DFT results

Within LDA on r2SCAN+rVV10 geometries, a shorted capacitor of polar (Pca21) Hf0.5Zr0.5O2 (001) between RuAl(110) electrodes (8 cation planes thick, ordered alloy, CsCl-type RuAl strained to fit the film, abrupt single-domain model, polarization counted from cubic fluorite, with 1 O removed for each outermost cation at its top interface, at the top electrode) (remark: the same calculation in r2SCAN+rVV10 missed its lab check; a band edge may be pinned at the Fermi level; includes any change in the interface's bonding) is found to have a Δφ_Bn on switching P from pointing toward the electrode to pointing away from it of 0.93 eV. an orthorhombic (Pca2_1) Hf₀.₅Zr₀.₅O₂(001) ferroelectric capacitor with Ti-terminated TiN(111) electrodes at zero bias (8 cation planes thick, ordered alloy, rock-salt TiN strained to fit the film, abrupt single-domain model, polarization counted from cubic fluorite, with 1/2 O removed and 1/2 N added for each outermost cation at its top interface, at the top electrode) was studied in RPBE on r2SCAN+rVV10 geometries (remark: the same calculation in r2SCAN+rVV10 missed its lab check; includes any change in the interface's bonding), where its Δφ_Bn on switching P from pointing toward the electrode to pointing away from it equals 0.55 eV. a shorted capacitor of wurtzite AlN (0001) between Ru(0001) electrodes (8 cation planes thick, hcp Ru strained to fit the film, abrupt single-domain model, with 1 N added for each outermost cation at its top interface, at the top electrode) was studied in PBEsol on r2SCAN+rVV10 geometries (remark: the same calculation in r2SCAN+rVV10 missed its lab check; includes any change in the interface's bonding), where its Δφ_Bn on switching P from pointing toward the electrode to pointing away from it equals 0.05 eV. a shorted capacitor of polar (Pca21) Hf0.5Zr0.5O2 (001) between Mo(110) electrodes (8 cation planes thick, ordered alloy, bcc Mo strained to fit the film, abrupt single-domain model, polarization counted from cubic fluorite, with 1/2 O added and 1/2 H added for each outermost cation at its top interface, at the top electrode) was studied in PBEsol on r2SCAN+rVV10 geometries (remark: the same calculation in r2SCAN+rVV10 missed its lab check; includes any change in the interface's bonding), where its Δφ_Bn on switching P from pointing toward the electrode to pointing away from it equals 0.18 eV. a short-circuited MIM structure (insulator: wurtzite ZnO(0001), electrodes: IrAl(110)) (8 cation layers thick, CsCl-type IrAl strained to match the film, abrupt interfaces, single domain) was studied in LDA on r2SCAN+rVV10 geometries (remark: the same calculation in r2SCAN+rVV10 missed its lab check; the electrode is strained by up to 6.5%; an electrode reconstructed; a band edge is near the Fermi level in r2SCAN+rVV10, so carriers may spill into the film; includes any change in the interface's bonding), where its Δφ_Bn on switching P from pointing toward the electrode to pointing away from it equals -0.30 eV.